Task: estimate the MACE-MPA-0 (machine-learned potential) result for SrCa3Ge4 (Cm).
Answer: Hill shear modulus 30.38 GPa, Hill-averaged Young's modulus 73.92 GPa, largest normal-mode wavenumber at the simulation cell's Brillouin-zone center 202.5 cm-1, mixing energy relative to SrGe and CaGe in the Cmcm structure 11.02 meV/atom, VRH Poisson's ratio 0.217 and vL (polycrystal) 4.599 km/s